* B₂NP (R3m, rhombohedral), (0001) biaxial strain, ε = +2%: GGA-PBE lowest optical phonon frequency at Γ (imaginary shown as negative) 294.6 cm^-1
* strontium bismuth tantalate (I4/mmm, tetragonal), at 2 gigapascals: r²SCAN calculated VBM–CBM gap 2.67 eV; vs measured: SrBi2Ta2O9 (Cmc21) at ambient pressure: band gap = 3.94 eV (photoconductivity)
* Ag₃TlSe₂ (C2/m, monoclinic), (001) biaxial strain, ε = -2.4%: r²SCAN (remark: doubtful) hole effective mass (harmonic mean over directions) 0.349 m0
* ordered Sn₀.₅Ge₀.₅ (P6₃mc, hexagonal): PET-MAD-S 1.6 (machine-learned potential) total-energy difference E − E_P2/c -254.8 meV atom⁻¹
* HfMg₂GeO₆ (R3, rhombohedral): DFT-LDA (remark: doubtful: it includes the strain energy of another functional's geometry) enthalpy of formation -2.94 eV per atom
* Hf₃Si₃N₈ (Pm, monoclinic): GGA-PBEsol (remark: doubtful) hole effective mass (harmonic mean over directions) 1.429 m0
* YTiS3 (Pm-3m): r²SCAN (remark: doubtful) DOS within ~0.2 eV of EF 0.368 states/eV per atom
* HfTaNbC3 (P-3m1), P-3m1 order with 33% unlike pairs: PET-OMat-S (machine-learned potential) Voigt–Reuss–Hill shear modulus 179.2 GPa, Young's modulus E in the Hill approximation 441.6 GPa, frequency of the highest optical mode at Γ in the computed cell 684.6 cm^-1, ΔE relative to the P3m1 configuration 3.505 meV atom⁻¹
* MoCoNi (I4mm): GGA-PBEsol (remark: doubtful) net magnetic moment μ 0.33 μ_B/atom
* Co₂PdPtSi₄ (Pm, monoclinic), uniaxial strain ∥ [010]: -3%: GGA-PBE N(EF) 0.303 states/eV per atom, ΔE vs. the undeformed cell 3.943 meV atom⁻¹, uniaxial stress (+ tensile, − compressive) -2.616 GPa
* Al₂Mo (Fm-3m, cubic): GGA-PBE enthalpy of formation 0.44 eV per atom
* Fe3Rh (Fm-3m), on the lattice of Fe3Al: GGA-PBE DOS within ~0.2 eV of EF 0.649 states/eV per atom, average Fermi velocity 2.856 10⁵ m/s, spin polarization near the Fermi level 7.54 %, maximum spin magnetic moment on a single atom 2.734 μB
* ditantalum nitride (P-3m1, trigonal): DFT-LDA calculated VBM–CBM gap 0.00 eV; vs measured: Ta2N (phase not stated): band gap = 0 eV (metallic, no gap)
* SbGaN₂ (P3m1, trigonal): GW (G₀W₀@PBE) calculated VBM–CBM gap 0.55 eV
* WSSe, sheet, isotropic in-plane strain of +1.2%: GGA-PBEsol lowest optical phonon frequency at Γ (imaginary shown as negative) 200.8 cm^-1
* 1T-titanium diselenide (P-3m1, trigonal), at 4 gigapascals: MS2 DOS within ~0.2 eV of EF 0.267 states/eV per atom, average Fermi velocity 4.643 10⁵ m/s
* ZnCs₃Cl₅ (I4/mcm, tetragonal), uniaxial strain ∥ [100]: +1%: GGA-PBEsol calculated VBM–CBM gap 4.37 eV
* PNbS₄ (I-4, tetragonal), under biaxial strain of +2% in the (001) plane, other dimensions fixed: GGA-PBEsol average nearest-neighbor distance 2.170 Å, min. P–1NN distance 2.141 Å, longest P–X distance (X = first-shell neighbor) 2.141 Å
* YRbCs₂Cl₆ (Fm-3m, cubic): HSE06@PBE calculated smallest direct gap 6.234 eV
* fluorite calcium fluoride, +1.5% uniaxial deformation along [110], cell otherwise fixed: GGA-PBE lowest optical phonon frequency at Γ (imaginary shown as negative) 220.9 cm^-1
* ordered NiGe₀.₅Si₀.₅ (P2₁/m, monoclinic), at 5 gigapascals: PW91 atomic volume 12.7 Å³/atom
* WMoN2 (Pmm2), -1.5% uniaxial strain along [100]: r²SCAN calculated VBM–CBM gap 0.00 eV
* ordered KCl₀.₇₅Br₀.₂₅ (Pmmm, orthorhombic), (010) biaxial strain, ε = +1.2%: HSE06@PBE calculated smallest direct gap 6.002 eV
* WNb (Cmmm, orthorhombic), uniaxial strain ∥ [010]: +0.75%: r²SCAN atomic volume 16.8 Å³/atom